RPBE ΔSCF on r2SCAN+rVV10 geometries run on adsorbate-free Cu (100) facet, Cl atom (bonded to Zr, and to Cu of the surface; one of 4 alike) of intact adsorbed ZrCl4, coverage = 0.99/nm2 (remark: its lab check passed, but had no case like this) finished: Cl 2p3/2 BE (vs. E_F, one-point calibration to experiment) = 198.64 eV
PBEsol ΔSCF on r2SCAN+rVV10 geometries run on O(2×2)/Ru(0001) surface with hcp-site O at 1/4 ML coverage, Cl atom (bonded to Si, and to Ru of the surface) of intact adsorbed SiMeCl3, coverage = 0.99/nm2 (remark: its lab check passed, but had no case like this; at best metastable, as a reacted form is lower) finished: Cl 2p3/2 BE (vs. E_F, one-point calibration to experiment) = 199.92 eV
r2SCAN ΔSCF on r2SCAN+rVV10 geometries run on hydroxylated monoclinic ZrO₂(1̄11) surface (4.5 bridging OH/nm²), Cl atom (bonded to Si, and to Zr of the surface; accepting an H bond from O) of intact adsorbed Si(nPr)Cl3, coverage = 0.75/nm2 (remark: its lab check passed, but had no case like this; partly dissociated, with a bond stretched by over 18%; at best metastable, as a reacted form is lower; a bond of the surface opens) finished: Cl 2p3/2 BE (vs. E_vac of the adsorbate-free surface, one-point calibration to experiment) = 203.63 eV
PBEsol ΔSCF on r2SCAN+rVV10 geometries run on clean c-TaN(100) with a distorted structure, Cl atom (bonded to Ta of the surface) of reacted GaCl3 (split into Cl2Ga (on Ta) and Cl (on Ta)), coverage = 0.65/nm2 (remark: its lab check passed, but had no case like this; the thin slab distorts; the surface is metastable, as it has a lower form; the slab is probably too thin, so it may be 0.4 eV off; other products may be lower) finished: Cl 2p3/2 BE (vs. E_F, one-point calibration to experiment) = 198.38 eV
PBEsol ΔSCF on r2SCAN+rVV10 geometries run on bare W(110), Cl atom (bonded to Al, and to W of the surface; one of 2 alike) of intact adsorbed AlCl3, coverage 0.88 per nm² (remark: its lab check passed, but had no case like this; at best metastable, as a reacted form is lower) finished: Cl 2p3/2 BE (vs. E_F, one-point calibration to experiment) = 199.03 eV
r2SCAN ΔSCF on r2SCAN+rVV10 geometries run on O-terminated TiN(111) (1 ML of O on the sites of the next N layer, with H on one third of the O atoms), Cl atom (in Cl5Si2; bonded to Si; one of 5 alike) of the adsorbed product of the step O-H* + Si2Cl6 → O-Si(SiCl3)Cl2* + HCl (SiCl3 = trichlorosilyl), coverage = 1.08/nm2 (remark: its lab check passed, but had no case like this; an idealized termination; the product may have lower forms; the hole is probably overscreened in this small cell; a charge-transfer final state, so the main line may lie higher) finished: Cl 2p3/2 BE (vs. E_F, one-point calibration to experiment) = 200.63 eV
PBEsol ΔSCF on r2SCAN+rVV10 geometries run on AlN(101̄0) with coadsorbed OH and H, one on each first-layer Al and N atom, respectively, Cl atom (bonded to Si; one of 4 alike) of intact adsorbed SiCl4, coverage = 1.08/nm2 (remark: its lab check passed, but had no case like this; the surface is metastable, as it has a lower form; at best metastable, as a reacted form is lower) finished: Cl 2p3/2 BE (vs. E_vac of the adsorbate-free surface, one-point calibration to experiment) = 203.17 eV
HSE06 ΔSCF on r2SCAN+rVV10 geometries run on unpassivated germanium (100) in the p(2×2) tilted-dimer structure, Cl atom (bonded to Zr, and to Ge of the surface) of intact adsorbed ZrCl4, coverage = 0.78/nm2 (remark: its lab check passed, but had no case like this) finished: Cl 2p3/2 BE (vs. E_vac of the adsorbate-free surface, one-point calibration to experiment) = 203.99 eV
r2SCAN ΔSCF on r2SCAN+rVV10 geometries run on GaN(101̄0) (clean surface), Cl atom (bonded to Si; Cl-Si 2.09 Å; one of 2 alike) of intact adsorbed Si2Cl6, coverage = 1.01/nm2 (remark: its lab check passed, but had no case like this; partly dissociated, with a bond stretched by over 18%; at best metastable, as a reacted form is lower) finished: Cl 2p3/2 BE (vs. E_vac of the adsorbate-free surface, one-point calibration to experiment) = 204.61 eV
r2SCAN ΔSCF on r2SCAN+rVV10 geometries run on clean β-Ga₂O₃(010) surface, Cl atom (in BCl2; bonded to B) of reacted BCl3 (split into BCl2 (on Ga and O) and Cl (on Ga)), coverage = 0.73/nm2 (remark: its lab check passed, but had no case like this; the surface is metastable, as it has a lower form; other products may be lower) finished: Cl 2p3/2 BE (vs. E_vac of the adsorbate-free surface, one-point calibration to experiment) = 205.29 eV
r2SCAN ΔSCF on r2SCAN+rVV10 geometries run on silanol-terminated SiO₂ (α-cristobalite, (101) face) with 4.9 single ≡Si–OH sites per nm², Cl atom (in Cl3HW; bonded to W; Cl-W 2.27 Å) of the adsorbed product of the step O-WCl4* + AlHMe2 → O-WHCl3* + AlMe2Cl (earlier: WCl5 binds at O-H and loses Cl as HCl), coverage = 0.61/nm2 (remark: its lab check passed, but had no case like this; the product may have lower forms; less sure, as electrons probably drifted into a level that the hole pulls down) finished: Cl 2p3/2 BE (vs. E_vac of the adsorbate-free surface, one-point calibration to experiment) = 204.72 eV
PBEsol ΔSCF on r2SCAN+rVV10 geometries run on hydroxylated α-Al₂O₃(0001) surface with 15.3 bridging OH groups per nm², Cl atom (bonded to Al; accepting an H bond from O; Cl-Al 2.19 Å; one of 3 alike) of intact adsorbed Al2Cl6, coverage = 0.73/nm2 (remark: its lab check passed, but had no case like this; partly dissociated, with a bond stretched by over 18%) finished: Cl 2p3/2 BE (vs. E_vac of the adsorbate-free surface, one-point calibration to experiment) = 202.23 eV
PBEsol ΔSCF on r2SCAN+rVV10 geometries run on GaAs(110) (clean surface), Cl atom (bonded to B; Cl-B 1.80 Å) of intact adsorbed BCl3, coverage = 0.74/nm2 (remark: its lab check passed, but had no case like this) finished: Cl 2p3/2 BE (vs. E_vac of the adsorbate-free surface, one-point calibration to experiment) = 204.13 eV
PBEsol ΔSCF on r2SCAN+rVV10 geometries run on a-Si₃N₄ whose surface holds 4.3 F and 4.3 NH per nm², Cl atom (bonded to Al; accepting an H bond from N) of intact adsorbed AlMe2Cl, coverage = 0.86/nm2 (remark: its lab check passed, but had no case like this; one small patch, and a learned potential made the glass; the surface is metastable, as it has a lower form) finished: Cl 2p3/2 BE (vs. E_vac of the adsorbate-free surface, one-point calibration to experiment) = 203.30 eV
PBEsol ΔSCF on r2SCAN+rVV10 geometries run on hydroxylated monoclinic HfO2(-111), with 2.3 terminal OH, 2.3 bridging OH and 2.3 H2O per nm², Cl atom (bonded to Hf, and to Hf of the surface) of intact adsorbed HfCl4, coverage 0.76 per nm² (remark: its lab check passed, but had no case like this; a bond of the surface opens) finished: Cl 2p3/2 BE (vs. E_vac of the adsorbate-free surface, one-point calibration to experiment) = 203.98 eV
r2SCAN ΔSCF on r2SCAN+rVV10 geometries run on bare C54-TiSi2(001), Cl atom (bonded to Ti of the surface; one of 3 alike) of reacted PCl3 (split into P (on Si and Ti) and 3 × Cl (on Ti)), coverage 0.64 per nm² (remark: its lab check passed, but had no case like this; the thin slab distorts; the surface is metastable, as it has a lower form; other products may be lower) finished: Cl 2p3/2 BE (vs. E_F, one-point calibration to experiment) = 197.82 eV
r2SCAN ΔSCF on r2SCAN+rVV10 geometries run on adsorbate-free Co (0001) facet, Cl atom (in Cl4Ta; bonded to Ta, and to 2 Co of the surface; one of 2 alike) of the adsorbed product of the step TaCl5 → TaCl4* + Cl*, coverage = 1.19/nm2 (remark: its lab check passed, but had no case like this; the product may have lower forms) finished: Cl 2p3/2 BE (vs. E_F, one-point calibration to experiment) = 199.02 eV
r2SCAN ΔSCF on r2SCAN+rVV10 geometries run on clean p(2×2)-reconstructed Si₀.₅Ge₀.₅(100) surface with asymmetric dimers, Cl atom (bonded to Mo, and to Si of the surface) of intact adsorbed MoO2Cl2, coverage = 0.82/nm2 (remark: its lab check passed, but had no case like this; one random arrangement of the alloy; at best metastable, as a reacted form is lower; less sure, as electrons probably drifted into a level that the hole pulls down) finished: Cl 2p3/2 BE (vs. E_vac of the adsorbate-free surface, one-point calibration to experiment) = 204.54 eV
r2SCAN ΔSCF on r2SCAN+rVV10 geometries run on adsorbate-free Pt (111) facet, Cl atom (bonded to 3 Pt of the surface; one of 2 alike) of the adsorbed product of the step TiCl3* → TiCl2* + Cl* (earlier: TiCl4 dissociates at its bond to Cl), coverage = 0.94/nm2 (remark: its lab check passed, but had no case like this; the program warned about the relaxation's electronic state; the product may have lower forms) finished: Cl 2p3/2 BE (vs. E_F, one-point calibration to experiment) = 198.31 eV